* hexagonal elemental ruthenium (space group P6_3/mmc, #194), Cu_Ru–Cu_Ru defect pair, separated by 2.63 Å, their lattice sites by 2.65 Å, 4 host atoms adjacent to both, 96-site supercell: r²SCAN change in the relaxation volume on pairing -0.1 Å³, largest displacement of a host atom 0.02 Å, Bader charge of Cu 0.06 e, shortest Cu-Ru distance 2.64 Å, displacement of Cu off the lattice site 0.01 Å
* CuAl2 (space group I4/mcm), Mn-H pair (Mn on Cu's site and interstitial H), θ phase structure, 96-site supercell, 4.38 Å apart, sharing no host neighbours, H beside 2 Al: r²SCAN change in the relaxation volume on pairing -0.6 Å³, largest displacement of a host atom 0.27 Å, Bader charge of Mn -1.85 e, shortest Mn-Cu distance 2.42 Å, displacement of Mn off the lattice site 0.01 Å, Bader charge of H -0.92 e